harmonic transition-state theory on optB88-vdW//rev-vdW-DF2 predicts that the reaction AlH2(hfac)* → AlH(hfac)* + H* on Cu(111) (hfac: hexafluoroacetylacetonate) (remark: the same calculation in rev-vdW-DF2 missed its lab check on barriers; the saddle is mainly another motion than the bond's breaking) has a log10 of the backward rate constant in s⁻¹ (300 °C, per site at unit coverages) of 10.7 and a log10 of the reaction probability per collision from the gas (300 °C) of 0.0. DFT (r2SCAN) predicts that an In atom (bonded to 6 O; to 5 O without the defect; 2.60 Å from the defect) at interstitial H (charge -1; as a hydroxyl; nearest metals Zn at 2.5 Å, In at 2.6 Å, In at 2.6 Å, Zn at 2.7 Å and In at 2.9 Å) in a-InZnO (In:Zn = 2:1) (remark: not checked against measurements; a learned potential made the glass; it may ionize in a larger cell; metals trap two of the electrons, and in HSE06 such forms are almost never as stable as charge +1; includes a lasting rearrangement of the glass; without the cell's charged background, about 0.2 eV higher per unit of positive charge; with the core hole its sign may differ) has an initial-state In 1s binding-energy shift (relative to its element's mean in the defect-free film) of -0.26 eV and an initial-state In 1s binding-energy shift (relative to the same atom without the defect) of -0.29 eV. optB88-vdW//rev-vdW-DF2 gives the reaction ZrHCp2Cl* → ZrCp2Cl* + H* on Al-terminated D023-ZrAl3(110) (remark: the same calculation in rev-vdW-DF2 missed its lab check; an earlier saddle may be higher) an activation barrier from the adsorbed reactant of 0.73 eV. PBEsol on HSE06 geometries gives the B_Si-C_N associate in N2OSi2 [Cmc21] (charge -1, spin 1/2, about C1 symmetry, nucleus: Si with 1 O at 1.64 Å, 2 N at 1.73 to 1.74 Å and 1 C at 1.81 Å, 1.81 Å from the atom with the most spin) a net spin on the atom (in its Voronoi cell) of 0.026 electrons. rev-vdW-DF2 predicts that Ni(iPr-amd)2 adsorbed on Ni/Si-terminated NiSi(111) precovered with 3.9 CH3 per nm² (1.54 nm² cell, iPr-amd: N,N'-diisopropylacetamidinate) (remark: this method missed its lab check on clean surfaces; an adsorbed state may be short-lived; it binds differently on the clean surface) has a change in adsorption energy from the clean surface (positive if weaker) of 2.48 eV. DFT (r2SCAN) gives ClNa [Fm-3m] (under [111] uniaxial tensile stress) (remark: not checked against measurements; approximate; only a few wavevectors were tested) a true stress at the first instability (an elastic one) of 8.24 GPa and an engineering tensile strain at the first instability of 22.4 %. ωB97M-V/SMD//B3LYP-D4 with no outer waters and a literature proton hydration energy predicts that the aqueous half-reaction [WO2Cl2(H2O)2] + e⁻ ⇌ [WOCl2(OH)2(H2O)]⁻ (remark: this method missed its lab check; the method's mean absolute error on like measurements is 0.49 V) has a standard reduction potential vs SHE of 0.17 V. harmonic transition-state theory on RPBE//rev-vdW-DF2 gives the reaction ScCp3* → Sc(cyclo[CCHCHCHCH])Cp2* + H* on Al/Sc-terminated Al3Sc(111) precovered with 3.4 C2H5 per nm² (2.03 nm² cell) (remark: the surface itself rearranges; the layer rearranges into a higher form than its reference, and a lower one may exist; any barrier to entering the layer is left out; may be too fast, as any rise to the separated fragments isn't counted) a log10 of the reaction probability per collision from the gas (300 °C, if the layer doesn't block it) of -22.6. HSE06 on r2SCAN geometries predicts that an O atom (bonded to 2 Ga; to 3 Ga without the defect; 3.11 Å from the defect) at an O vacancy (charge +2; the missing O was bonded to 2 Ga; nearest metals Ga at 2.5 Å, Ga at 2.9 Å, Ga at 3.2 Å, Ga at 3.4 Å and Ga at 3.6 Å) in amorphous Ga2O3 (remark: such values missed their lab check; a learned potential made the glass; includes a lasting rearrangement of the glass) has a quadrupole coupling C_Q of ¹⁷O of -5.31 MHz. DFT (r2SCAN) predicts that an interstitial nitrogen atom paired with a substitutional sulfur atom on the molybdenum site in Mo [Im-3m] (supercell: 108 sites, separation: 2.40 Å, shared host neighbors: none, Mo neighbors of N: 5) has a change in the relaxation volume on pairing of 0.3 Å³, a largest displacement of a host atom of 0.26 Å, a Bader charge of N of -1.38 e, a shortest N-Mo distance of 1.99 Å, a Bader charge of S of -0.95 e and a shortest S-Mo distance of 2.34 Å. HISS predicts that oxygen vacancy (V_O) in amorphous indium yttrium oxide with In:Y = 5:1 (remark: a learned potential made the glass; not checked against measurements; only 6 of 12 sites gave a value; in r2SCAN it would probably ionise first at most sites; a larger cell would probably lower r2SCAN's barrier at most sites) has a standard deviation over sites of the lowest single-hop barrier (charge 0, the vacancy moves) of 0.53 eV. LAK on r2SCAN geometries gives an In atom (bonded to 6 O and 1 H; to 6 O without the defect; 1.96 Å from the defect) at interstitial H (charge -1; as H on metal; nearest metals Zn at 1.7 Å, Zn at 2.0 Å, In at 2.0 Å, In at 2.8 Å and Zn at 3.3 Å) in a-InZnO (In:Zn = 1:2) (remark: such values missed their lab check, which had only other elements; a learned potential made the glass; it may ionize in a larger cell; usually not the lowest form at this charge) a quadrupole coupling C_Q of ¹¹⁵In of -96 MHz.